Calculated properties

compound, symmetry, method, result
Pb₂NaRbI₆, "R3, #146", r²SCAN+rVV10, "band centre from the valence band top (filled shells, I 5p) -1.51 eV"
TlMgY, "P6̄2m, #189", r2SCAN, colour CIELAB (L*) 82; colour CIELAB (a*) -2; colour CIELAB (b*) 3; colour CIELAB (C*) 3
Zn₃V₁₂Ge, "Pmmm, #47", r2SCAN, states at the Fermi level 0.91 per eV per atom
Sc3ZrCu4, P4/mmm, r2SCAN, permittivity at 633 nm (ε1) -2.6; permittivity at 633 nm (ε2) 9.1
Pt₂Mn₂O₇, "Fd3̄m, #227", r²SCAN+U, magnetisation 0.79 T; spin polarisation at Fermi level 100 %
Pd₄La₂Si₃P, "P4mm, #99", r2SCAN, mean interband ε2 from 800 to 2500 nm 24
MgRuSn2, Cmcm, r2SCAN, states at the Fermi level 0.24 per eV per atom
In₄Pd₄Mg₅, "I4/m, #87", r2SCAN, permittivity at 633 nm (ε1) -13; permittivity at 633 nm (ε2) 14
VMgO₃, "Pnma, #62", r²SCAN+U, calculated least direct gap 0.72 eV
PdNb₂Se₄S₂, "C2/m, #12", r²SCAN+rVV10, interband ε2 (0.5 eV) 13; interband ε2 (0.75 eV) 11; interband ε2 (1 eV) 6.6; interband ε2 (1.25 eV) 7.5; interband ε2 (1.5 eV) 5.9; interband ε2 (2 eV) 8.8
TaCaBa₂O₆, "C2/m, #12", r2SCAN, volume 15 Å³/atom
C₉H₁₀N₂S₂, "P1̄, #2", r²SCAN+rVV10, electron mass (at 8° from [01−1]) 1.6 m_e; electron mass (at 6° from a) 4.4 m_e; electron mass (at 9° from [1−1−1]) 16 m_e
RbK3Br4, Cmmm, r²SCAN+rVV10, distance to the next valence band 0.00 eV
Ni₁₆Ti₇Sc₆, "Fm3̄m, #225", r2SCAN, colour CIELAB (L*) 79; colour CIELAB (a*) 2; colour CIELAB (b*) 4; colour CIELAB (C*) 5
FeSr₂SbO₆, "P1̄, #2", r2SCAN, Curie Weiss temperature -296 K
CaRuSn2, Cmcm, r2SCAN, interband ε2 (3 eV) 12; interband ε2 (5 eV) 8.4
Pd4Pt4Sb, I4/mmm, r2SCAN, states at Fermi level with spin-orbit coupling 0.84 per eV per atom
IrSmSi₃, "I4mm, #107", r2SCAN, states at Fermi level with spin-orbit coupling 0.26 per eV per atom
Sn₃PtSr, "I4mm, #107", r2SCAN, mean Bader charge (Sr) 1.43 e; mean Bader charge (Pt) -1.38 e; mean Bader charge (Sn) -0.02 e
K2MgZnF6, P4/mmm, r2SCAN, calculated least direct gap 6.49 eV
Nb₂S, "C2/m, #12", r2SCAN, states at the Fermi level per eV per atom of its element (Nb 4d) 0.72; states at the Fermi level per eV per atom of its element (S 3p) 0.12
Sr₃Ba₂Ge₃Si₄, "P6̄2m, #189", r2SCAN, quadrupole coupling size (Sr) 6.92 MHz; highest NQR line (Sr) 1.15 MHz; field gradient Vzz (Ge) -10.8 ×10²¹ V/m²; field gradient's asymmetry (Ge) 0.85; quadrupole coupling size (Ge) 51.3 MHz; highest NQR line (Ge) 8.03 MHz
Cs₂SeHI, "P2₁/m, #11", r²SCAN+rVV10, nearest neighbours (H–Se) 1.48 Å; nearest neighbours (H–I) 2.91 Å; nearest neighbours (Cs–Se) 3.76 Å
C₂₁H₁₄N₂O₂, "P1̄, #2", r²SCAN+rVV10, distance to the next valence band 0.08 eV